* Cr6PdPtN2 (Fm-3m), +2.25% shear strain between [001] and [110]: PBEsol (remark: doubtful) spin polarization ratio near the Fermi energy 5.11 %, shear stress 3.073 GPa
* tetragonal MnAg2 (P4/nmm): OFR2 (remark: not the ground state; doubtful) spin polarization ratio near the Fermi energy -8.73 %
* trigonal SrRuNiO6 (P312): HSE06 spin polarization ratio near the Fermi energy 100 %, maximum site-projected spin moment 1.265 μ_B
* cubic FeIr7 (Fm-3m): HSE06 (remark: not the ground state) spin polarization ratio near the Fermi energy -1.94 %, maximum site-projected spin moment 3.740 μ_B
* cubic ScCo4Au (F-43m): LDA spin polarization ratio near the Fermi energy -68.53 %, maximum site-projected spin moment 1.303 μ_B
* hexagonal Sc3Co (P6_3/mmc), keeping the Sc3Sn lattice: r2SCAN+rVV10 spin polarization ratio near the Fermi energy -28.61 %, maximum site-projected spin moment 1.953 μ_B
* cubic V6PdSb (Pm-3): PBEsol spin polarization ratio near the Fermi energy -1.49 %, isotropic shear modulus μ (Hill approximation) 52.31 GPa, modulus of elasticity (Hill average) 144.1 GPa, C11 311.3 GPa, C12 137.7 GPa, C44 36.80 GPa
* rhombohedral InCrO2 (R-3m), (11-20) biaxial strain, ε = +1%: r²SCAN (remark: doubtful) spin polarization ratio near the Fermi energy 10.80 %